Computed values

## SrAu<sub>2</sub>Al<sub>3</sub> [P6/mmm]
r²SCAN results
energy of formation: -0.6 eV per atom